With rev-vdW-DF2, we obtain for the decomposition of surface-bound SiBr2N(CH3)2 to surface-bound N(CH3)2 and SiBr2 on silicon-terminated C54-TiSi2(111) a d(N–Si) at the transition state for the bond being cleaved of 2.98 angstrom, a magnitude of the imaginary vibrational wavenumber at the saddle point, slab kept rigid of 132 cm^-1, a q_Bader(ads) at the TS of -0.90 e and a zero-point vibrational energy correction to the forward reaction barrier of -0.06 eV.